crystal  case  method  remark  result
4H-SiC(0001) surface with 1 ML OH (one per outermost Si atom)  ordered monolayer of the aminosilane C12H29NSi (O-H* + R-SiMe2(NMe2) → O-SiMe2R* + HNMe2, R = octyl)  r²SCAN+rVV10 on rev-vdW-DF2 geometries  this kind of calculation missed its lab check; on the hexagonally stacked one of this polytype's two terraces  surface coverage that minimizes the energy per molecule (out of 2.04, 2.44 and 3.05) 2.04 molecules/nm²
adsorbed Ru(CO) on Ru(10-15) with preadsorbed O at 11.8 atoms/nm²  lateral cell area: 1.35 nm²  rev-vdW-DF2  this method missed its lab check on clean surfaces; the layer rearranges into a higher form than its reference, and a lower one may exist; the search may have missed a lower arrangement of the layer  energy of formation from Ru(s), CH4(g), H2O(g) and H2(g) 1.51 eV; change in adsorbate binding energy from the clean surface (positive = weakened, negative = strengthened) 0.44 eV
reaction Cu(P(CH3)3)(Cp)* → Cu(cyclo[CCHCHCHCH])(P(CH3)3)* + H* on Cu(111)  -  RPBE//rev-vdW-DF2  -  transition-state energy referenced to the vapour-phase reactant 1.47 eV
amorphous multicomponent oxide with In, Ga and Zn cations in a mole ratio of 2:3:1  In atom (bonded to 6 O; to 5 O without the defect; 3.71 Å from the defect) at interstitial H (charge -1; as a hydroxyl; nearest metals Ga at 2.1 Å, Ga at 2.3 Å, In at 2.4 Å, Zn at 2.7 Å and Zn at 3.2 Å)  r2SCAN  such values missed their lab check, which had only other elements; a learned potential made the glass; the structure isn't a minimum in HSE06; metals trap two of the electrons, and in HSE06 such forms are almost never as stable as charge +1; the sign means little, as η is near 1  indium-115 quadrupolar coupling C_Q -233 MHz; asymmetry parameter of the nuclear quadrupole interaction 0.90
uncovered W(110) surface  reaction F* + SiF3* → SiF4 (ligand's removal by a reducing agent's fragment; following SiF4 → SiF3* + F*; the grafted Si is bonded to three W of the surface), lateral cell area of 1.13 nm²  r²SCAN+rVV10  the saddle covers only part of the step  R(Si-F) in the transition-state geometry, new bond 2.22 Å; length of the shortest of 3 scissile Si–W bonds in the TS geometry 2.76 Å; TS bond length r(Si–W), longest of 3 bonds broken in the reaction 4.49 Å; length of the shortest of 4 scissile F–W bonds in the TS geometry 2.08 Å; TS bond length r(F–W), longest of 4 bonds broken in the reaction 3.97 Å; lower bound on the imaginary vibrational wavenumber of the transition state 29 cm^-1
atomic fluorine occupying a subsurface interstice of the stepped Rh(211) facet  most favorable subsurface site in the 2.15–4.3 Å depth range for the most weakly adsorbed atom at a coverage of 5.6 F atoms per nm² (4 per supercell), the rest left on the surface  rev-vdW-DF2  -  greatest distance moved by a host atom under the combined influence of the cell's F atoms 0.71 Å; E_strain of the host lattice (whole cell, due to all F atoms) 2.91 eV
CH3CC* on Al/Rh-terminated RhAl(110) precovered with 4.9 AlCl/nm²  lateral cell area: 1.01 nm²  optB88-vdW//rev-vdW-DF2  the same calculation in rev-vdW-DF2 missed its lab check on clean surfaces  formation energy with CH4(g) and H2(g) as reference states 3.94 eV; change in adsorbate binding energy from the clean surface (positive = weakened, negative = strengthened) 0.47 eV
Ti–O bond scission in Ti(OH)3-OTi(OH)3, a molecular model of TiO2, via acidic hydrolysis with H3O⁺ in water  1 explicit waters beyond the reactants, c(etchant) = 1 mol/L, hydrolysis  B3LYP-D4/C-PCM  this method missed its lab check; the metal has fewer neighbors than in many solids, so may react far more easily than its film; the metal may hold too few waters; with so few waters the barrier may be far off; ωB97M-V's barriers on metals are below measured ones; forms with a further bridge, which can be much lower, were left out  Gibbs free energy at 25 °C of the upper point relative to the lower point (points taken from the ωB97M-V barrier) 42.7 kJ/mol
AlN(10-10), with one OH on each top Al and one H on each top N  band of the bend of NH bonded to three Al (the 3rd highest in wavenumber of 3 such; 2 modes per cell) at the reacting site after the step O-H* + MoO2Cl2 → O-MoO2Cl* + HCl, 0.9 nm² cell  PBEsol  not checked against measurements; the product may have lower forms  IR band intensity per simulation cell (electric field along the surface normal) 12 km/mol
reaction Ir(Cp)* → Ir(cyclo[CCHCHCHCH])* + H* on Ir(100)  -  harmonic transition-state theory on optB88-vdW//rev-vdW-DF2  the same calculation in rev-vdW-DF2 missed its lab check on barriers; an adsorbate's ring lies on the surface, and has nearly left its metal  300 °C reverse rate constant per site at unit coverages, log10(k/s⁻¹) 3.0
(010)-oriented β-Ga2O3 with a hydroxylated surface (terminal OH: 5.8 × 10¹⁴ cm⁻², bridging OH: 5.8 × 10¹⁴ cm⁻²)  surface Ga atom (bonded to 3 O, and to N of the adsorbate; 1.6 Å below the adsorbate-free surface's top heavy atom) beside the adsorbed product of the step OH* + N2H4 → NHNH2* + H2O, coverage 0.73 × 10¹⁴ cm⁻²  r²SCAN ΔSCF on r²SCAN+rVV10 geometries  its lab check passed, but had no case like this; the product may have lower forms  ΔBE(Ga 2p3/2) vs. the substrate peak -0.11 eV; initial-state contribution to the Ga 2p3/2 core-level shift relative to the substrate peak -0.03 eV; final-state (screening) contribution to the Ga 2p3/2 binding energy shift from the substrate line -0.08 eV
Ge(100)-(2×1):H with one H per dimer atom  etch step F2(g) → F (on a further Ge) + F (on the site's own Ge), with none of the surface's bonds parted, though Ge-Ge is stretched to 3.0 Å (the first reaction of F2 near the Ge-Ge back bond of (*Ge)2(*GeH)GeH), 1.28 nm² slab model  r²SCAN+rVV10  -  change Δp in the outward component of the cell's electric dipole moment from the starting surface to the final state with products adsorbed -0.42 e Å